Simulation summary

1. a free-standing (111) film of 2 cation layers cut from monoclinic (P21/c) ZrO2, bare: r2SCAN+rVV10 (remark: not checked against measurements) average bond length d_avg in cation layer 1 from the surface (mean of both sides of the slab) 2.113 angstrom
2. unsupported (001) nanosheet comprising 6 cationic layers of t-Hf₀.₅Zr₀.₅O₂ (P42/nmc), planes indexed in a 3.6 × 3.6 × 5.2 Å lattice, alternating hafnium and zirconium planes, 2 F replacing oxygen at each of 2 site(s) per 26 Å² per face: r2SCAN+rVV10 (remark: not checked against measurements; the film left that phase as it relaxed, and what it became depends on the search) average bond length d_avg in cation layer 1 from the surface (mean of both sides of the slab) 2.148 angstrom, average bond length d_avg in cation layer 2 from the surface (mean of both sides of the slab) 2.142 angstrom, average bond length d_avg in cation layer 3 from the surface (mean of both sides of the slab) 2.159 angstrom
3. isolated AlN(0001) slab of 6 cation planes built from the P6_3mc wurtzite phase, (2×2) surface cell, NH₂⁻ on the positive face and H⁺ on the negative face, 3 of each added per 33 Å²: r2SCAN+rVV10 (remark: not checked against measurements) bond length averaged over cation layer 1 counting inward from the face toward which the polarization points 1.902 angstrom, bond length averaged over cation layer 2 counting inward from the face toward which the polarization points 1.891 angstrom, bond length averaged over cation layer 3 counting inward from the face toward which the polarization points 1.890 angstrom, bond length averaged over cation layer 4 counting inward from the face toward which the polarization points 1.890 angstrom, bond length averaged over cation layer 5 counting inward from the face toward which the polarization points 1.891 angstrom, bond length averaged over cation layer 6 counting inward from the face toward which the polarization points 1.876 angstrom
4. freestanding polar orthorhombic (Pmn2_1) HfO₂ (011) slab with 5 cation layers, indexed on a 3.4 × 5.1 × 3.8 Å cell, with 1 × (OH⁻ added on the positive face and H⁺ added on the negative face) per 43 Å² cell, faces named by its polarization as cut: r2SCAN+rVV10 (remark: not checked against measurements; the film left that phase as it relaxed, and what it became depends on the search) bond length averaged over cation layer 1 counting inward from the face toward which the polarization points 2.112 angstrom, bond length averaged over cation layer 2 counting inward from the face toward which the polarization points 2.136 angstrom, bond length averaged over cation layer 3 counting inward from the face toward which the polarization points 2.124 angstrom, bond length averaged over cation layer 4 counting inward from the face toward which the polarization points 2.121 angstrom, bond length averaged over cation layer 5 counting inward from the face toward which the polarization points 2.134 angstrom
5. free-standing slab model of the anatase (I41/amd) TiO₂ (001) surface containing 6 cation layers, 2×2 cell, with 1 × (3 O replaced by 2 N) on each face per 57 Å² cell: r2SCAN+rVV10 (remark: not checked against measurements) average bond length d_avg in cation layer 1 from the surface (mean of both sides of the slab) 1.887 angstrom, average bond length d_avg in cation layer 2 from the surface (mean of both sides of the slab) 1.967 angstrom, average bond length d_avg in cation layer 3 from the surface (mean of both sides of the slab) 1.946 angstrom